Computed values

Ca2Ru2O7 (I41/amd), P substituting for O (next to 2 Ru), 1 in 28 / LDA (remark: doubtful: it includes the strain energy of another functional's geometry) / ΔE_sub: 4.92 eV
Y5CN4 (R-3m) / PBEsol / formation energy per atom: -1.46 eV atom⁻¹
Ni₂Fe₂CoPd₂ (Pm, #6) / PBEsol / calculated energy band gap: 0.00 eV
Ca2Cu3ZnGa4 (P-4m2), Sn substituting for Ga (site 3 of 3), 1 in 16 / PBEsol / N(E) within ~0.4 eV of E_F: 0.409 states/eV per atom